Crystal & Space group & System & Functional & Remark & Result \\
\hline
Cu2Si(10-10) surface & P-62m & 21.9-Å-thick slab & HSE06 hybrid DFT & - & density of electronic states g(E) within roughly 0.2 eV on either side of the Fermi level 0.251 states/eV per atom \\
Ba3Ga2 & - & (110)-oriented slab, ca. 12 Å thick, outermost barium exchanged for europium & DFT (PBEsol) & - & density of electronic states g(E) within roughly 0.2 eV on either side of the Fermi level 0.953 states/eV per atom; spin polarization near the Fermi level 11.50 %; maximum local spin moment 6.954 μB \\
ThRh2B2C & I4/mmm & (100) surface, 3.8 Å film & HSE06 hybrid DFT & doubtful & density of electronic states g(E) within roughly 0.2 eV on either side of the Fermi level 0.310 states/eV per atom \\
Y2ScRh3 & - & (010)-oriented slab, slab thickness ca. 14 Å, Miller indices {110} in the underlying cubic lattice, Co substitution at the outermost Rh positions & BEEF-vdW & doubtful & density of electronic states g(E) within roughly 0.2 eV on either side of the Fermi level 0.695 states/eV per atom \\